DFT results

[HSE06+D3(BJ)] triclinic Sn₃STe₂Se₃ (space group P1): energy relative to the composition-weighted average of Sn₃SSe₅ and Sn₃STe₅ in their R3 forms = 5.884 meV atom⁻¹
[PBEsol] tetragonal MnSnN₂ (space group I4̄2d) (remark: not the ground state): net magnetic moment μ = 1.2 μB/atom
[GFN1-xTB (tight binding)] monoclinic W₇Ag (space group C2/m): V/N = 17 Å³/atom
[HSE12s] tetragonal TaRh₂Ni (space group P4/mmm): theoretical energy gap = 0.0 eV
[r2SCAN+SOC] orthorhombic TiAg (space group Pmma): theoretical energy gap = 0.0 eV
[PET-OMat-S (machine-learned potential)] monoclinic Cd₂MgBeS₂Se₂ (space group Pm): shear modulus (VRH average) = 19.33 GPa, Hill Young's modulus E_H = 51.75 GPa, largest normal-mode wavenumber at the simulation cell's Brillouin-zone center = 515.0 1/cm, energy relative to the composition-weighted average of CdBeSSe and CdMgSSe in their Pmn21 forms = 17.20 meV atom⁻¹, Voigt-Reuss-Hill Poisson ratio ν_VRH = 0.339, longitudinal acoustic velocity (polycrystalline average) = 4.356 km s⁻¹
[LDA+U] monoclinic PbCdBr₂I₂ (space group C2/m): V/N = 33 Å³/atom
[PBEsol] orthorhombic ordered In₀.₂₅Ga₀.₅Al₀.₂₅As (space group Pmm2), -0.8% biaxial strain parallel to (001): frequency of the lowest Γ-point optical mode (negative values denote imaginary frequencies) = 51.06 1/cm